First-principles data

single Mo atom on free-standing monolayer 1H-WSe2 with a V_WSe3 vacancy complex (one W and three neighbouring Se, cut from the upper face); HSE06+rVV10 on r2SCAN+rVV10 geometries (remark: not checked against measurements; a trap on the path costs more to leave; leaving the opening costs more); penetration barrier from above, relative to the landing site 1.14 eV; crossing barrier from the lower face to the upper face, with the landed adatom as initial state 0.29 eV
3C-SiC (F-43m) with Ga on 6.25% of the C sites (3.0×10²¹ cm⁻³), periodic array of neutral dopants, at the undoped r2SCAN lattice, no spin-orbit coupling; LAK on r2SCAN geometries (remark: not checked against measurements; its carriers are neither clearly free nor bound; the valence band edge is ill-defined); calculated mean energy of the minority-spin Ga p level in the gap (above the valence band edge) 1.04 eV; calculated bottom of the minority-spin Ga p level in the gap (above the valence band edge) 0.64 eV; calculated top of the minority-spin Ga p level in the gap (above the valence band edge) 1.45 eV; filling of the minority-spin Ga p level in the gap 76 %; share on Ga of the minority-spin Ga p level in the gap 31 %
gas-phase reaction AlH2(Me-amd) → AlH2(CH3) + CH3NCNCH3, Me-amd: N,N'-dimethylacetamidinate; ωB97M(2)//PBE0-D3(BJ) (remark: not checked against measurements); ΔH_298K of reaction 271.5 kJ/mol
reaction NH3* + O* → NH2* + OH* on Ru(0001) precovered with 7.9 O per nm², simulation cell of 1.02 nm² in the surface plane; rev-vdW-DF2 (remark: this method missed its lab check on clean surfaces' barriers; no saddle was found on the path); maximum energy along the proposed path relative to the separately adsorbed products 0.48 eV; adsorbate-induced change in the proposed pathway's maximum energy with respect to the clean surface (gas reference) 0.69 eV
lanthanum-doped tetragonal Hf0.5Zr0.5O2 (space group P42/nmc) with La on 6.25% of its cation sites and compensating vacancies on 1.56% of its O sites, epitaxially strained to the (111) plane of the polar phase at 0% biaxial strain, in its own lowest-energy orientation, single Hf15Zr15La2O63 SQS; DFT-LDA (remark: not checked against measurements; the tetragonal cell is distorted, and is tetragonal only on average); average high-frequency dielectric constant ε∞ 5.33
α-Al2O3, Sn substituting for Al (Sn(Al)), lowest formation energy configuration for each q; HSE (remark: not checked against measurements); relaxation volume at charge +1, Fermi level at the top of the valence band 9.0 Å3; trace of the relaxation volume tensor for q = +1, EF at the CBM 17.2 Å3; strain derivative of the defect formation energy, dE_f/dε, for biaxial tension in the (001) plane, q = +1, EF at the VBM -159 meV/%; ∂E_form/∂ε for [100] uniaxial loading with free lateral relaxation, tensile strain positive, charge +1, Fermi energy at the VBM -56 meV/%
MeOH adsorbed on Si(100)-(2×1), with one F on each dimer atom, coverage 0.85 per nm², intact; r2SCAN+rVV10; minimum nonbonded O(ads)···Si(surf) distance 3.00 Å; largest Δr(C–O) upon adsorption 0.017 Å; largest Δr(C–H) upon adsorption -0.004 Å; largest Δr(O–H) upon adsorption 0.003 Å
4H-SiC, Cl–H complex (Cl(C)–H(i)), 4H polytype, charge -1, C1 but nearly Cs symmetry, local vibrational mode: the 2nd highest of 3; r²SCAN; fraction of the mode's kinetic energy localized on the defect's H atom 0.94; vibration angle of the defect's H atom with respect to the c-axis 90 deg
amorphous In2O3, In atom (bonded to 5 O at 2.02 to 2.21 Å), defect-free, quenched sample 1; r²SCAN (remark: such values missed their lab check, which had only other elements; a learned potential made the glass); C_Q(¹¹⁵In) 200 MHz; electric field gradient asymmetry parameter 0.74
gaseous Mo(OH)4, name: tetrahydroxomolybdenum; binary-encounter-Bethe (BEB) theory on Hartree-Fock orbitals with an ωB97M-V threshold (remark: not checked against measurements; Hartree-Fock's electronic state may differ from DFT's); total electron-impact ionization cross section at 70 eV 10.8 Å²; total electron-impact ionization cross section at 100 eV 11.1 Å²; total electron-impact ionization cross section at 200 eV 9.64 Å²; total electron-impact ionization cross section at 500 eV 6.06 Å²; total electron-impact ionization cross section at 1000 eV 3.78 Å²
zinc blende AlN with B on 16.7% of the cation sites, stress-free, one quasi-random Al40B8N48 cell; r2SCAN+rVV10 (remark: not checked against measurements); energy difference from the wurtzite phase, E − E_wurtzite 45.5 meV per formula unit
amorphous Si3N4 with surface densities of 4.3 NH2 and 4.3 NH per nm², reaction N-H* + AlMe2(OiPr) → N-AlMe2* + iPrOH (AlMe2(OiPr) = isopropoxodimethylaluminium), lateral cell area: 1.16 nm²; r2SCAN+rVV10 (remark: one patch of a glass that a learned potential made; the slab has a lower form); lower limit of the transition-state imaginary frequency 987 1/cm; ZPE correction to the transition-state energy, relative to the separated reactants -0.02 eV
monoclinic ZrO2 (P21/c), Os on Zr's site, net spin 1 μB at charge -1 and 0 μB at charge -2; HISS (remark: such values missed their lab check); vertical excitation energy from the defect level to the CBM, initial charge state -2 2.13 eV
a 5-atom Ag cluster on a free monolayer of MoS2, with one top S in 16 missing, lowest flat-lying form; r2SCAN+rVV10 (remark: the flat form isn't level); smallest Ag-Ag separation within the cluster 2.68 Å; d_min to surface S 2.65 Å; net Bader charge of the cluster 0.72 e; total Hirshfeld spin moment of the cluster 0.7 Bohr magnetons; E_adh, frozen free-cluster reference (positive = bound) 3.76 eV
amorphous InGaZnO4 (a-InGaZnO4), O atom (bonded to 1 In, 1 Ga and 1 Zn; 3.02 Å from the defect) at an O vacancy holding two H (charge +2; as one H on metal and a hydroxyl; the missing O was bonded to 2 Ga and 1 Zn; nearest metals Ga at 2.0 Å, Zn at 2.1 Å, Ga at 2.5 Å, Ga at 3.1 Å and In at 3.4 Å); HSE06 on r2SCAN geometries (remark: such values missed their lab check; a learned potential made the glass); C_Q(¹⁷O) 4.10 MHz
gas-phase abstraction TiCpCl3 + SiH3 → TiCpCl2 + SiH3Cl; ωB97X-D3(BJ); Hirshfeld charge q(Ti) in the first product 0.36 e; r_Si–Cl (new bond in product 2) 2.05 Å; Mayer bond order of the new Si-Cl bond in the second product 1.13; Si Hirshfeld charge (product 2) 0.34 e
amorphous In-Ga-Zn oxide (In:Ga:Zn = 3:2:1), O atom (bonded to 2 In, 1 Ga and 1 Zn; 3.85 Å from the defect) at interstitial H (charge -1; as a hydroxyl; nearest metals Zn at 2.6 Å, Ga at 2.6 Å, In at 2.8 Å, Ga at 2.9 Å and Zn at 3.3 Å); HSE06 on r2SCAN geometries (remark: such values missed their lab check; a learned potential made the glass; metals trap two of the electrons, and in HSE06 such forms are almost never as stable as charge +1; includes a lasting rearrangement of the glass); C_Q(¹⁷O) 2.16 MHz
bare TiSi2 (C54) (001), reaction Hf(NMe2)4 → Hf(NMe2)3* + NMe2* (Hf(NMe2)4 = tetrakis(dimethylamido)hafnium) at a full inhibitor layer of butanal (bound by butanal → C4H7O* + H*; 3.8 per nm²), less one molecule per cell,, lateral cell area: 1.57 nm²; r2SCAN+rVV10 (remark: not checked against measurements; from a constrained structure, not a true saddle; the inhibitors move aside, over an unknown barrier; the slab has a lower form); apparent activation energy relative to the separated reactants 0.95 eV; Ea from the adsorbed state 1.97 eV; ETS(inhibited) − ETS(uninhibited), each at its best site 3.77 eV
Rh(CH2CHCH2)3(ads) → Rh(CH2CHCH2)2(ads) + CH2CHCH2(ads) on mixed-terminated (Al/Rh) RhAl(110); RPBE//rev-vdW-DF2 (remark: only an estimate, as no saddle converged; the reactant is unbound in this method, so this means little); Ea from the adsorbed reactant 0.87 eV
cubic AlRu (Pm-3m), oxygen displaced off-center from the aluminum lattice site; r²SCAN (remark: it's magnetic in only some functionals); defect relaxation volume (216-site supercell) -0.2 Å3; d_min(defect–Al) 1.81 Å; off-centre displacement of the O defect atom from its site 1.43 Å; Bader charge of the O defect atom -1.24 e
reactant complex of the gas-phase reaction Ru(chd)(CO)2 + SiH3OH → RuH(OSiH3)(chd)(CO)2, singlet; second reactant: a molecular model of a lone silanol, in its smallest model; surface modeled: silica; chd: 1,3-cyclohexadiene; r2SCAN-D4//ωB97X-D3(BJ) (remark: not checked against measurements); enthalpy change from the free reactants at 298 K -111.2 kJ/mol
amorphous HfO2 with 6.7×10¹⁴ OH/cm², reaction [C6H6N]* + Hf(OtBu)4 → OtBu* + [C6H6N]Hf(OtBu)3 (Hf(OtBu)4 = tetrakis(tert-butoxo)hafnium) at a full inhibitor layer of aniline (bound by aniline + OH* → C6H6N* + H2O; 4.2 per nm²), less one molecule per cell,, lateral cell area: 1.19 nm²; HSE06-D3(BJ)//r2SCAN+rVV10 (remark: not checked against measurements; an unconfirmed saddle; crowded by its periodic images; one patch of a glass that a learned potential made); Ea from the adsorbed state 2.14 eV
gaseous MoO(NEt2), name: (diethylamido)oxomolybdenum; ωB97M-V//ωB97X-D3(BJ) (remark: not checked against measurements); adiabatic ionization energy (AIE) including structural rearrangement of the cation 6.64 eV
acetylacetonate release AlH2(acac)* → AlH2* + acac* on iridium (111), acac: acetylacetonate; harmonic transition-state theory on rev-vdW-DF2 (remark: this method missed its lab check on barriers; a bond is so stretched that an adsorbate may be little more than its pieces; the path may rise further; the barrier may be far too high, as the path may not begin at the reactant's lowest pose; only an estimate, as no saddle converged); log10 of the forward rate coefficient in s⁻¹ at 200 °C -25.7; log10 of the forward rate coefficient in s⁻¹ at 300 °C -19.3; log10 of the forward rate coefficient in s⁻¹ at 400 °C -14.7; log10 of the reverse rate constant in s⁻¹ at 300 °C, per site at unit coverages -5.6
amorphous In-Ga-Zn oxide (In:Ga:Zn = 4:1:1), Ga atom (bonded to 4 O; 2.88 Å from the defect) at interstitial H (charge -1; as H on metal; nearest metals Zn at 1.8 Å, In at 1.8 Å, In at 2.8 Å, Ga at 2.9 Å and In at 3.0 Å); r²SCAN (remark: such values missed their lab check; a learned potential made the glass; usually not the lowest form at this charge); ⁷¹Ga quadrupole coupling constant (C_Q) 14.6 MHz; electric field gradient asymmetry parameter 0.84
Ru(0001) (bare) vs. AlN(0001) (top Al sites: 3/4 NH2, 1/4 NH3), initial uptake of bis(ethylcyclopentadienyl)ruthenium after the inhibitor 3-hexyne (100 Pa; a full layer wherever it stays), gas-phase precursor at a pressure of 10 Pa; transition-state theory on r2SCAN+rVV10 (no better than guessing on published processes) (remark: this method missed its lab check on sticking probabilities; first steps on ideal surfaces, not a film's selectivity; this approach missed its lab check on selectivity; uptake on AlN may be too low; uptake on Ru(0001) is rough); lg of the substrate-to-substrate uptake rate ratio, Ru(0001) divided by AlN, T = 150 °C 19.9; lg of the substrate-to-substrate uptake rate ratio, Ru(0001) divided by AlN, T = 250 °C 15.9; lg of the substrate-to-substrate uptake rate ratio, Ru(0001) divided by AlN, T = 350 °C 13.2
Mo(110) (clean surface), ordered monolayer of the phosphonic acid C12H27O3P (R-PO(OH)2 → RPO3* + H2, R = dodecyl), 4.77 molecules per square nanometre, with 1 in the computational cell; rev-vdW-DF2 (remark: not checked against measurements); reaction energy per molecule relative to the uncoated surface and gas-phase molecules (negative = favorable) -4.11 eV; SAM formation energy per area vs the unfunctionalized surface and gas-phase precursor (favorable when negative) -19.6 eV/nm²; bare-substrate work function 4.83 eV
Hf0.5Zr0.5O2:(Al,W) in the polar Pca2₁ phase, on 12.5% and 6.25% of cation sites respectively, zero stress, one Hf13Zr13Al4W2O64 special quasirandom structure (SQS); r2SCAN+rVV10 (remark: not checked against measurements); average high-frequency dielectric constant ε∞ 4.82
bare (111) face of copper, tricarbonyl(2,3-dimethylbutadiene)ruthenium adsorbed on a full inhibitor layer of pyridine (bound by pyridine → C5H4N* + ½ H2; 4.7 per nm²), less one molecule per cell,, lateral cell area: 1.48 nm²; rev-vdW-DF2//r2SCAN+rVV10 (remark: not checked against measurements); E_ads of the molecule (negative = bound) -0.77 eV
aqueous Si–Si hydrolysis of the silicon model cluster Si(OH)3–SiH3, +4 explicit H2O, pure H2O, associative; ωB97M-V/C-PCM//B3LYP-D4 (remark: this method missed its lab check; the change with temperature is unreliable); base-10 logarithm of the per-bond Eyring rate (s⁻¹) in neat water at 80 °C -3.1; base-10 logarithm of the per-bond Eyring rate (s⁻¹) in neat water at 160 °C -1.9
gaseous [InMe2(OtBu)]2; PBE0-D3(BJ); In-C internuclear separation (center-ligand) 2.150 Å; In-O internuclear separation (center-ligand) 2.166 Å; q_IAO of the central In 1.04 e; central-atom In charge from Bader charge analysis 1.47 e; distance between the two central atoms 3.397 Å
the aqueous cleavage of the Si-N bond of Si(OH)2-NH in the ring Si(OH)2NH(SiH2NH) (a cluster model of silicon nitride) by water, 3 further explicit waters, in pure water, associative path; PBE0-D3(BJ)/SMD//B3LYP-D4 (remark: this method missed its lab check; ωB97M-V's Si-N barriers are far below those from measured etch rates); Gibbs free energy barrier at 25 °C (largest rise from the reactants or any preceding minimum) 43.3 kJ/mol; base-10 logarithm of the per-bond Eyring rate (s⁻¹) in neat water at 25 °C 5.2